DFT results

formula  symmetry  system  observed  functional  remark  formation energy [eV/atom]
Sb2S3 (antimony trisulfide)  Pnma  nanosheet, 1 layer thick  -  r2SCAN+D3(BJ)  doubtful: it includes the strain energy of another functional's geometry  -0.25
HfSiC2  P6_3mc  -  -  PBE  -  -0.06
TiSnS2Se2  P3m1  -  -  WC  doubtful: it includes the strain energy of another functional's geometry  -0.77
α-quartz silica  P3_221  -  formation enthalpy -910.9 kJ/mol (low quartz (α-quartz), 298 K)  MS2  doubtful: it includes the strain energy of another functional's geometry  -2.69
In3PAsSb  Cm  -  -  PBEsol  -  -0.15
half-Heusler ZrPtSn  -  -  -  SevenNet-l3i5+D3(BJ) (machine-learned potential)  -  -1.02
ZnZrO3 (zinc zirconate)  R3c  -  -  PBEsol  -  -2.64
SrSi6  Cmcm  -  -  PW91  -  -0.11
WGeSi  I4mm  -  -  optB86b-vdW  doubtful: it includes the strain energy of another functional's geometry  -0.10
zirconium tungsten cobalt silicide Zr3WCo2Si3  Amm2  -  -  PW91  -  -0.73
tantalum niobium oxide TaNb3O10  Pm  -  -  PBEsol  -  -2.72
cadmium mercury telluride CdHg2Te3  Imm2  -  -  PBEsol  -  -0.22
HfV3Si4Ge4  C222  -  -  PBE  doubtful: it includes the strain energy of another functional's geometry  -0.27
Sn5GeC6  P31m  -  -  LDA  -  0.71
vanadium manganese boride VMnB2  Amm2  -  -  r2SCAN  doubtful  -0.65
MoSSe  P-3m1  nanosheet, 1 layer thick  -  SCAN  doubtful: it includes the strain energy of another functional's geometry  -0.80
Ga4TeS3Se2  P1  -  -  PBE  -  -0.59
hafnium vanadium selenide HfVSe4  C2/m  nanosheet, 1 layer thick  -  PBE  doubtful: it includes the strain energy of another functional's geometry  -0.99
CsK3Li2La2Cl12  P-4m2  -  -  optB88-vdW  doubtful: it includes the strain energy of another functional's geometry  -2.56
rhombohedral K2Sn2O3  R-3m  -  -  SevenNet-0 (machine-learned potential)  -  -1.49
thortveitite (scandium disilicate)  C2/m  -  -  PBEsol  -  -3.22
intermetallic Sr2AlInSn2  P6_3mc  -  -  r2SCAN  -  -0.57
copper nickel cobalt sulfide CuNiCo4S8  F-43m  -  -  MACE-MPA-0 (machine-learned potential)  -  -0.43
Pb4Hf3ZrO12  I4mm  -  -  PBEsol  -  -2.63
HfZr2CN2  Immm  -  -  PET-MAD-S 1.6 (machine-learned potential)  -  -1.73
LiBiI4  Imma  -  -  PET-MAD-S 1.6+D3(BJ) (machine-learned potential)  -  -1.06
thallium indium lead iodide TlInPb2I6  Amm2  -  -  PET-OMAD-S (machine-learned potential)  -  -0.71
Zn2Sc3GaO8  R-3m  -  -  MACE-MPA-0+D3(BJ) (machine-learned potential)  -  -2.81
Sc2Si3N4O3  P-421m  -  -  LDA  doubtful: it includes the strain energy of another functional's geometry  -2.44
WMoO6  Pmc21  sheet, 1 layer  -  optB86b-vdW  doubtful: it includes the strain energy of another functional's geometry  -2.12
niobium nickel silicide Nb4NiSi  P4/mcc  -  -  BLYP  -  -0.26
magnesium cadmium oxide MgCd4O5  Cm  -  -  PBE+D3  doubtful: it includes the strain energy of another functional's geometry  -1.32